DFT results

formula, system, method, remark, result
hexagonal Mg(0001)/hexagonal YSi2(10-11) interface, -, r2SCAN+rVV10, -, W_sep 1.33 J m⁻²; shortest distance across the interface 2.68 Å; contact potential difference -0.31 eV
tetragonal MgGeAs2(110)/cubic GaAs(110), -, r2SCAN+rVV10 with HSE06 band edges, not checked against measurements, valence-band edge of MgGeAs2 above that of GaAs -0.33 eV; conduction-band edge of MgGeAs2 above that of GaAs -0.12 eV
GeO2 on Ge(111) with B incorporated on Ge sites at the interface, 1.79×10¹⁴ per cm², HSE06, includes band bending; an idealized interface; this method failed its lab check, "ΔV_dopant (electron energy, GeO2 − Ge) 0.25 eV"
hexagonal Pt2B(10-10)/tetragonal AlInP2(100) [zincblende (110)] interface, -, r2SCAN+rVV10, -, shortest distance across the interface 1.94 Å; interface dipole Δ 0.31 eV